Computed values

amorphous In-Ga-Zn oxide (In:Ga:Zn = 1:1:4), O atom (bonded to 2 In and 2 Zn; 2.60 Å from the defect) at an O vacancy holding two H (charge 0; as two H on metals; the missing O was bonded to 2 In and 2 Zn; nearest metals In at 2.0 Å, Zn at 2.1 Å, Zn at 2.2 Å, In at 2.9 Å and Ga at 3.1 Å) / r²SCAN (remark: not checked against measurements; a learned potential made the glass; with the core hole its sign may differ) / initial-state ΔBE(O 1s) vs. the O mean in the defect-free film -0.47 eV / initial-state O 1s core-level binding energy shift relative to the same atom in the defect-free structure 0.18 eV
In-Ga-Zn oxide (amorphous, 2:3:1 metal atomic ratio), O atom (bonded to 2 Ga; 3.94 Å from the defect) at interstitial H (charge +1; as a hydroxyl; nearest metals Zn at 2.3 Å, Zn at 2.4 Å, Ga at 2.4 Å, Ga at 2.5 Å and In at 3.0 Å) / r²SCAN (remark: not checked against measurements; a learned potential made the glass; without the cell's charged background, about 0.2 eV higher per unit of positive charge; with the core hole its sign may differ) / initial-state ΔBE(O 1s) vs. the O mean in the defect-free film 0.06 eV / initial-state O 1s core-level binding energy shift relative to the same atom in the defect-free structure 0.01 eV
amorphous Ga2O3, O atom (bonded to 3 Ga; 2.71 Å from the defect) (the higher in shift of 2 such) at interstitial H (charge -1; as H on metal; nearest metals Ga at 1.6 Å, Ga at 2.3 Å, Ga at 3.0 Å, Ga at 3.1 Å and Ga at 3.2 Å) / r²SCAN (remark: not checked against measurements; a learned potential made the glass; usually not the lowest form at this charge; without the cell's charged background, about 0.2 eV higher per unit of positive charge; with the core hole its sign may differ) / initial-state ΔBE(O 1s) vs. the O mean in the defect-free film -0.08 eV / initial-state O 1s core-level binding energy shift relative to the same atom in the defect-free structure -0.33 eV
In-Ga-Zn oxide (amorphous, 4:2:3 metal atomic ratio), O atom (bonded to 2 In and 2 Zn; 3.19 Å from the defect) at an O vacancy holding one H (charge -1; as H on metal; the missing O was bonded to 2 In and 1 Ga; nearest metals In at 1.8 Å, In at 1.8 Å, Ga at 2.1 Å, In at 3.1 Å and Ga at 3.2 Å) / r²SCAN (remark: not checked against measurements; a learned potential made the glass; it may ionize in a larger cell; metals trap two of the electrons, and in HSE06 such forms are almost never as stable as charge +1; without the cell's charged background, about 0.2 eV higher per unit of positive charge; with the core hole its sign may differ) / initial-state ΔBE(O 1s) vs. the O mean in the defect-free film -0.30 eV / initial-state O 1s core-level binding energy shift relative to the same atom in the defect-free structure -0.15 eV
amorphous In-Ga-Zn oxide (In:Ga:Zn = 10:1:1), O atom (bonded to 4 In; 3.54 Å from the defect) at interstitial H (charge +1; as a hydroxyl; nearest metals Zn at 2.5 Å, In at 2.7 Å, In at 2.8 Å, In at 2.8 Å and In at 3.4 Å) / r²SCAN (remark: not checked against measurements; a learned potential made the glass; without the cell's charged background, about 0.2 eV higher per unit of positive charge; with the core hole its sign may differ) / initial-state ΔBE(O 1s) vs. the O mean in the defect-free film -0.33 eV / initial-state O 1s core-level binding energy shift relative to the same atom in the defect-free structure -0.09 eV
non-crystalline Ga-Zn oxide of metal composition Ga:Zn = 5:1, O atom (bonded to 3 Ga; 3.15 Å from the defect) at interstitial H (charge +1; as a hydroxyl; nearest metals Ga at 2.3 Å, Ga at 2.4 Å, Ga at 2.7 Å, Ga at 2.9 Å and Ga at 3.0 Å) / r²SCAN (remark: not checked against measurements; a learned potential made the glass; without the cell's charged background, about 0.2 eV higher per unit of positive charge; with the core hole its sign may differ) / initial-state ΔBE(O 1s) vs. the O mean in the defect-free film 0.22 eV / initial-state O 1s core-level binding energy shift relative to the same atom in the defect-free structure -0.25 eV
In-Ga-Zn oxide (amorphous, 1:3:6 metal atomic ratio), O atom (bonded to 1 In and 3 Zn; 2.59 Å from the defect) at an O vacancy holding one H (charge -1; as H on metal; the missing O was bonded to 1 Ga and 3 Zn; nearest metals Zn at 1.7 Å, Ga at 1.8 Å, Zn at 2.1 Å, Zn at 2.1 Å and Ga at 3.4 Å) / r²SCAN (remark: not checked against measurements; a learned potential made the glass; it may ionize in a larger cell; metals trap two of the electrons, and in HSE06 such forms are almost never as stable as charge +1; without the cell's charged background, about 0.2 eV higher per unit of positive charge; with the core hole its sign may differ) / initial-state ΔBE(O 1s) vs. the O mean in the defect-free film 0.35 eV / initial-state O 1s core-level binding energy shift relative to the same atom in the defect-free structure 0.05 eV
amorphous In-Ga-Zn oxide (In:Ga:Zn = 2:1:3), O atom (bonded to 1 In and 3 Zn; 3.55 Å from the defect) at an O vacancy (charge +2; the missing O was bonded to 1 In, 1 Ga and 2 Zn; nearest metals Zn at 2.1 Å, Zn at 2.3 Å, In at 2.4 Å, Ga at 2.4 Å and Zn at 3.3 Å) / r²SCAN (remark: not checked against measurements; a learned potential made the glass; without the cell's charged background, about 0.2 eV higher per unit of positive charge; with the core hole its sign may differ) / initial-state ΔBE(O 1s) vs. the O mean in the defect-free film 0.04 eV / initial-state O 1s core-level binding energy shift relative to the same atom in the defect-free structure 0.17 eV
amorphous In-Ga oxide (In:Ga = 3:1), O atom (bonded to 3 In and 1 Ga; 3.17 Å from the defect) at an O vacancy (charge +2; the missing O was bonded to 3 In; nearest metals In at 2.5 Å, In at 2.6 Å, In at 2.9 Å, Ga at 3.1 Å and In at 3.2 Å) / r²SCAN (remark: not checked against measurements; a learned potential made the glass; includes a lasting rearrangement of the glass; without the cell's charged background, about 0.2 eV higher per unit of positive charge; with the core hole its sign may differ) / initial-state ΔBE(O 1s) vs. the O mean in the defect-free film 0.00 eV / initial-state O 1s core-level binding energy shift relative to the same atom in the defect-free structure -0.03 eV
a-InGaZnO<sub>4</sub>, O atom (bonded to 1 In, 2 Ga and 1 Zn; 2.48 Å from the defect) at an O vacancy holding one H (charge -1; as H on metal; the missing O was bonded to 1 In, 1 Ga and 1 Zn; nearest metals Ga at 1.7 Å, Zn at 1.7 Å, In at 2.4 Å, Ga at 2.6 Å and In at 2.9 Å) / r²SCAN (remark: not checked against measurements; a learned potential made the glass; it may ionize in a larger cell; metals trap two of the electrons, and in HSE06 such forms are almost never as stable as charge +1; without the cell's charged background, about 0.2 eV higher per unit of positive charge; with the core hole its sign may differ) / initial-state ΔBE(O 1s) vs. the O mean in the defect-free film -0.27 eV / initial-state O 1s core-level binding energy shift relative to the same atom in the defect-free structure -0.23 eV
amorphous In-Ga-Zn oxide (In:Ga:Zn = 3:1:1), O atom (bonded to 3 In and 1 Ga; 4.00 Å from the defect) at interstitial H (charge -1; as a hydroxyl; nearest metals Ga at 2.5 Å, In at 2.6 Å, In at 2.7 Å, Zn at 2.8 Å and In at 2.8 Å) / r²SCAN (remark: not checked against measurements; a learned potential made the glass; it may ionize in a larger cell; metals trap two of the electrons, and in HSE06 such forms are almost never as stable as charge +1; without the cell's charged background, about 0.2 eV higher per unit of positive charge; with the core hole its sign may differ) / initial-state ΔBE(O 1s) vs. the O mean in the defect-free film -0.05 eV / initial-state O 1s core-level binding energy shift relative to the same atom in the defect-free structure -0.05 eV
non-crystalline In-Ga oxide of metal composition In:Ga = 1:2, O atom (bonded to 1 In and 3 Ga; 3.99 Å from the defect) at an O vacancy holding one H (charge +1; as H on metal; the missing O was bonded to 1 In and 2 Ga; nearest metals Ga at 1.8 Å, Ga at 1.9 Å, In at 2.1 Å, Ga at 3.0 Å and Ga at 3.3 Å) / r²SCAN (remark: not checked against measurements; a learned potential made the glass; without the cell's charged background, about 0.2 eV higher per unit of positive charge; with the core hole its sign may differ) / initial-state ΔBE(O 1s) vs. the O mean in the defect-free film 0.30 eV / initial-state O 1s core-level binding energy shift relative to the same atom in the defect-free structure 0.00 eV
In-Ga-Zn oxide (amorphous, 1:4:1 metal atomic ratio), O atom (bonded to 1 In, 1 Ga and 2 Zn; 3.26 Å from the defect) at an O vacancy (charge 0; the missing O was bonded to 3 Ga; nearest metals Ga at 1.2 Å, Ga at 1.7 Å, Ga at 3.0 Å, Zn at 3.1 Å and Ga at 3.5 Å) / r²SCAN (remark: not checked against measurements; a learned potential made the glass; with the core hole its sign may differ) / initial-state ΔBE(O 1s) vs. the O mean in the defect-free film -0.48 eV / initial-state O 1s core-level binding energy shift relative to the same atom in the defect-free structure -0.11 eV
In-Ga-Zn oxide (amorphous, 3:2:1 metal atomic ratio), O atom (bonded to 1 Ga and 2 Zn; 3.23 Å from the defect) at an O vacancy holding one H (charge -1; as H on metal; the missing O was bonded to 1 In, 1 Ga and 2 Zn; nearest metals Ga at 1.8 Å, Zn at 2.1 Å, In at 2.4 Å, Zn at 2.7 Å and Ga at 3.2 Å) / r²SCAN (remark: not checked against measurements; a learned potential made the glass; it may ionize in a larger cell; metals trap two of the electrons, and in HSE06 such forms are almost never as stable as charge +1; without the cell's charged background, about 0.2 eV higher per unit of positive charge; with the core hole its sign may differ) / initial-state ΔBE(O 1s) vs. the O mean in the defect-free film -0.29 eV / initial-state O 1s core-level binding energy shift relative to the same atom in the defect-free structure -0.30 eV
amorphous In-Ga-Zn oxide (In:Ga:Zn = 3:1:2), O atom (bonded to 1 In, 1 Ga and 1 Zn; 2.93 Å from the defect) at an O vacancy holding one H (charge +1; as H on metal; the missing O was bonded to 1 In and 2 Zn; nearest metals Zn at 1.9 Å, Zn at 2.0 Å, In at 2.1 Å, In at 3.3 Å and Ga at 3.4 Å) / r²SCAN (remark: not checked against measurements; a learned potential made the glass; without the cell's charged background, about 0.2 eV higher per unit of positive charge; with the core hole its sign may differ) / initial-state ΔBE(O 1s) vs. the O mean in the defect-free film 0.16 eV / initial-state O 1s core-level binding energy shift relative to the same atom in the defect-free structure 0.22 eV
non-crystalline In-Zn oxide of metal composition In:Zn = 1:2, O atom (bonded to 1 In and 3 Zn; 3.15 Å from the defect) at an O vacancy holding one H (charge +1; as H on metal; the missing O was bonded to 1 In and 3 Zn; nearest metals Zn at 1.9 Å, Zn at 1.9 Å, In at 2.4 Å, Zn at 2.8 Å and In at 3.0 Å) / r²SCAN (remark: not checked against measurements; a learned potential made the glass; includes a lasting rearrangement of the glass; without the cell's charged background, about 0.2 eV higher per unit of positive charge; with the core hole its sign may differ) / initial-state ΔBE(O 1s) vs. the O mean in the defect-free film 0.29 eV / initial-state O 1s core-level binding energy shift relative to the same atom in the defect-free structure -0.11 eV
non-crystalline In-Ga oxide of metal composition In:Ga = 1:1, O atom (bonded to 2 In and 2 Ga; 3.72 Å from the defect) at an O vacancy with one H 3.4 Å away (charge -1; as H on metal; the missing O was bonded to 3 In and 1 Ga; the metals nearest to the vacant site are In at 1.5 Å, In at 2.0 Å, Ga at 2.2 Å, In at 3.3 Å and Ga at 3.6 Å) / r²SCAN (remark: not checked against measurements; a learned potential made the glass; metals trap two of the electrons, and in HSE06 such forms are almost never as stable as charge +1; without the cell's charged background, about 0.2 eV higher per unit of positive charge; with the core hole its sign may differ) / initial-state ΔBE(O 1s) vs. the O mean in the defect-free film 0.63 eV / initial-state O 1s core-level binding energy shift relative to the same atom in the defect-free structure 0.04 eV
amorphous In-Zn oxide (In:Zn = 1:5), O atom (bonded to 2 In and 2 Zn; 2.87 Å from the defect) at an O vacancy holding two H (charge 0; as two H on metals; the missing O was bonded to 2 In and 2 Zn; nearest metals Zn at 2.1 Å, Zn at 2.1 Å, In at 2.2 Å, In at 2.8 Å and Zn at 3.2 Å) / r²SCAN (remark: not checked against measurements; a learned potential made the glass; with the core hole its sign may differ) / initial-state ΔBE(O 1s) vs. the O mean in the defect-free film 0.23 eV / initial-state O 1s core-level binding energy shift relative to the same atom in the defect-free structure 0.27 eV
amorphous Ga-Zn oxide (Ga:Zn = 2:1), O atom (bonded to 1 Ga and 2 Zn; 2.85 Å from the defect) at interstitial H (charge +1; as a hydroxyl; nearest metals Zn at 2.4 Å, Ga at 2.4 Å, Ga at 2.5 Å, Zn at 2.6 Å and Ga at 2.7 Å) / r²SCAN (remark: not checked against measurements; a learned potential made the glass; without the cell's charged background, about 0.2 eV higher per unit of positive charge; with the core hole its sign may differ) / initial-state ΔBE(O 1s) vs. the O mean in the defect-free film -0.52 eV / initial-state O 1s core-level binding energy shift relative to the same atom in the defect-free structure 0.08 eV
non-crystalline In-Ga oxide of metal composition In:Ga = 1:5, O atom (bonded to 1 In and 3 Ga; 2.73 Å from the defect) at an O vacancy holding two H (charge +2; as one H on metal and a hydroxyl; the missing O was bonded to 3 Ga; nearest metals Ga at 1.9 Å, Ga at 2.2 Å, Ga at 2.3 Å, In at 3.5 Å and Ga at 3.7 Å) / r²SCAN (remark: not checked against measurements; a learned potential made the glass; without the cell's charged background, about 0.2 eV higher per unit of positive charge; with the core hole its sign may differ) / initial-state ΔBE(O 1s) vs. the O mean in the defect-free film 0.51 eV / initial-state O 1s core-level binding energy shift relative to the same atom in the defect-free structure 0.23 eV
non-crystalline In-Ga oxide of metal composition In:Ga = 2:1, O atom (bonded to 4 In; 2.32 Å from the defect) at interstitial H (charge +1; as a hydroxyl; nearest metals In at 2.3 Å, In at 2.5 Å, In at 2.8 Å, In at 2.8 Å and In at 2.8 Å) / r²SCAN (remark: not checked against measurements; a learned potential made the glass; without the cell's charged background, about 0.2 eV higher per unit of positive charge; with the core hole its sign may differ) / initial-state ΔBE(O 1s) vs. the O mean in the defect-free film -0.26 eV / initial-state O 1s core-level binding energy shift relative to the same atom in the defect-free structure 0.01 eV
non-crystalline Ga-Zn oxide of metal composition Ga:Zn = 1:1, O atom (bonded to 3 Ga; 2.98 Å from the defect) at an O vacancy (charge 0; the missing O was bonded to 2 Ga and 1 Zn; nearest metals Ga at 1.4 Å, Zn at 1.8 Å, Ga at 2.0 Å, Zn at 3.1 Å and Zn at 3.2 Å) / r²SCAN (remark: not checked against measurements; a learned potential made the glass; with the core hole its sign may differ) / initial-state ΔBE(O 1s) vs. the O mean in the defect-free film -0.05 eV / initial-state O 1s core-level binding energy shift relative to the same atom in the defect-free structure -0.20 eV
amorphous In-Zn oxide (In:Zn = 5:1), O atom (bonded to 4 In; 2.70 Å from the defect) at an O vacancy (charge 0; the missing O was bonded to 4 In; nearest metals In at 1.9 Å, In at 1.9 Å, In at 2.3 Å, In at 2.4 Å and In at 3.8 Å) / r²SCAN (remark: not checked against measurements; a learned potential made the glass; it may ionize in a larger cell; with the core hole its sign may differ) / initial-state ΔBE(O 1s) vs. the O mean in the defect-free film 0.10 eV / initial-state O 1s core-level binding energy shift relative to the same atom in the defect-free structure 0.12 eV
non-crystalline Ga-Zn oxide of metal composition Ga:Zn = 1:2, O atom (bonded to 1 Ga and 3 Zn; 3.45 Å from the defect) at interstitial H (charge -1; as H on metal; nearest metals Zn at 1.6 Å, Zn at 1.6 Å, Ga at 3.0 Å, Zn at 3.5 Å and Zn at 3.6 Å) / r²SCAN (remark: not checked against measurements; a learned potential made the glass; usually not the lowest form at this charge; includes a lasting rearrangement of the glass; without the cell's charged background, about 0.2 eV higher per unit of positive charge; with the core hole its sign may differ) / initial-state ΔBE(O 1s) vs. the O mean in the defect-free film 0.35 eV / initial-state O 1s core-level binding energy shift relative to the same atom in the defect-free structure 0.06 eV
amorphous In-Ga-Zn oxide (In:Ga:Zn = 1:2:1), O atom (bonded to 3 Ga; 2.73 Å from the defect) at an O vacancy holding two H (charge +2; as one H on metal and a hydroxyl; the missing O was bonded to 2 Ga and 1 Zn; nearest metals Ga at 1.6 Å, Zn at 2.7 Å, Ga at 2.8 Å, Ga at 2.8 Å and Ga at 3.1 Å) / r²SCAN (remark: not checked against measurements; a learned potential made the glass; without the cell's charged background, about 0.2 eV higher per unit of positive charge; with the core hole its sign may differ) / initial-state ΔBE(O 1s) vs. the O mean in the defect-free film 0.41 eV / initial-state O 1s core-level binding energy shift relative to the same atom in the defect-free structure 0.13 eV